Simulation summary

## alpha-titanium trichloride (R-3), two-dimensional (2D) nanosheet, 1-layer
PBE+D3(BJ) results
cleaving energy: 0.24 J/m²